{"compound": "trigonal Pb3SnGe2P6", "space_group": "P31m", "method": "LDA", "remark": "doubtful: the cell and its end members may not have kept one structure", "energy of mixing from PbSnP2 and PbGeP2 in the P3m1 structure [meV/atom]": -4.575}